First-principles data

Formula; Space group; System; Functional; Remark; Result
GaSb; F-43m; in tension along [111], other stresses relaxed; RPBE; past the first instability in r2SCAN; "true tensile stress σ at ε = 15% 7.19 GPa; true tensile stress σ at ε = 16.2% 7.09 GPa; true tensile stress σ at ε = 17.5% 6.84 GPa"
an extra Ga atom in amorphous SiO2 with one OH group to six Si; -; charge 0, mean over cells' lowest sites; r2SCAN meta-GGA; "this method missed its lab check; the glass is a bond-switching model"; separation of the gallium atom from its closest neighbor 1.58 Å
rhombohedral perovskite AlLaO3; -; v_O, net spin 1 μB at charge +1 and 0 μB at charge 0; HSE06 hybrid DFT; such values missed their lab check; "Franck–Condon shift d_FC in charge state +1, from the geometry of charge state 0 1.08 eV; Huang–Rhys factor in charge state +1, starting from the geometry of charge state 0 24; effective phonon frequency ħΩ for charge state +1 in the +1/0 configuration coordinate diagram 39 meV; Franck–Condon shift d_FC in charge state 0, from the geometry of charge state +1 1.02 eV; Huang–Rhys factor in charge state 0, starting from the geometry of charge state +1 22; effective phonon frequency ħΩ for charge state 0 in the +1/0 configuration coordinate diagram 39 meV"
(2×2) phase of fcc-site O on Ir(111) at 1/4 ML coverage; -; "C atom (in C4H11NSi; bonded to 3 H and C; one of 2 alike) of reacted SiH3(NEt2) (split into C4H11NSi (on Ir and O), OH (with O from the slab, with no bond to the surface) and H (on Ir)), coverage 0.98 per nm²"; r2SCAN ΔSCF on r2SCAN+rVV10 geometries; "not checked against measurements; other products may be lower"; initial-state part of the C 1s shift (relative to C bonded to 3 H and C in gaseous SiH3(NEt2), after adding the adsorbate-free surface's work function) 1.29 eV
AuAl2; Fm-3m; Cr migration by the vacancy mechanism, on Al's site, paired with a vacancy of Al; r2SCAN meta-GGA; "not checked against measurements; activation energies built on it missed their lab check"; "3D migration barrier 1.08 eV; E_saddle,max (solute hops) − E_min (solute–vacancy pair) 1.08 eV"
Zn2SnO4 (P4122) with 12.5% of the Sn sites occupied by W (1.5×10²¹ cm⁻³); -; periodic array of neutral dopants, at the undoped r2SCAN lattice, no spin-orbit coupling; LAK on r2SCAN geometries; "not checked against measurements; dopant states pin the Fermi level, so the carrier count is an estimate"; "E_V(doped) − E_V(undoped) with the host cores aligned -0.017 eV; spectral weight P_Km(k) of the valence band edge state 98 %; tungsten character of the valence band edge 0.2 %; difference in valence band edge energy between spin channels (minority minus majority) 0.014 eV; shift of the conduction band minimum on doping, referenced to the host atomic cores 0.104 eV; spectral weight P_Km(k) of the conduction band edge state 74 %"
a 6-atom Zn cluster on bare β-Mo2N(001); -; lowest form found, unreacted with the surface; RPBE; the same calculation in r2SCAN+rVV10 missed its lab check; "per-atom dissociation energy of the supported cluster into isolated adatoms 0.12 eV; energy cost of splitting off one atom as an isolated adatom 0.04 eV; formation energy per metal atom (reference: bulk metal) -0.21 eV; energy released per atom on forming the adsorbed cluster from free gas-phase atoms (positive if exothermic) 0.95 eV; energy required to break up into separate 4- and 2-atom clusters on the surface 0.78 eV; energy required to break up into separate 3- and 3-atom clusters on the surface 0.75 eV"
amorphous InGaZnO4 (cooled at 270 K/ps); -; "O atom (neighbours Ga at 1.89 Å (which has 4 O), Ga at 1.91 Å (4 O), Ga at 1.98 Å (4 O); 1.68 Å from the defect) at an O vacancy (charge +2; the missing O was bonded to 1 In and 2 Ga; nearest metals Ga at 1.6 Å, Ga at 2.1 Å, In at 2.3 Å, In at 3.3 Å and Zn at 3.6 Å), 1 eV broadening, energy scale calibrated to ZnO's measured peak"; LAK with a full core hole on r2SCAN geometries; "not checked against measurements; a learned potential made the glass; includes a lasting rearrangement of the glass"; "O K-edge XANES peak height (absolute cross section, peak 1 of 2) 1.25 Mb; O K-edge XANES peak height (absolute cross section, 2nd of 2 peaks) 0.46 Mb"